crystal & symmetry & case & method & result \\
\hline
silicon nitride (Si$_3$N$_4$) & - & film with its surfaces parallel to the (0001) planes, about 7 Å thick, with As for the outermost N & HSE06@PBE & theoretical band gap 1.95 eV \\
ZrSn$_3$S$_8$ & C2/m & - & DFT-LDA & theoretical gap between filled and empty levels 0.151 eV \\